DFT results

crystal, space group, case, method, volume [Å^3/atom]
AlB2N3, "P-4m2, #115", under 3 GPa pressure, PET-OMat-S (machine-learned potential), 7.3